With rev-vdW-DF2, we obtain for the loss of one H atom from adsorbed H2O to the Rh(100) surface, leaving OH* and H* a length of the breaking O-H bond in the transition state of 1.33 angstrom, an imaginary frequency of the transition state (magnitude, rigid slab) of 1250 cm⁻¹, a q_ads(TS), net Bader charge of -0.25 e and a ZPE correction to the forward barrier of -0.21 eV.